- 3C-SiC (F-43m): HSE06 calculated smallest direct gap 5.737 eV; vs observed: smallest direct gap = 5.8 eV (3C, X5v-X1c critical point transition, assigned with band calculation, reflectivity)
- RbAuO2 (rubidium gold oxide) (Cmcm): HSE06@PBE calculated smallest direct gap 3.803 eV